Simulation summary

Task: estimate the HSE result for TaNbSbO7F [Amm2] (remark: doubtful: the cell and its end members may not have kept one structure).
Answer: ΔE<sub>mix</sub> vs. Cmmm Nb<sub>2</sub>SbO<sub>7</sub>F and Cmmm Ta<sub>2</sub>SbO<sub>7</sub>F 0.062 meV/atom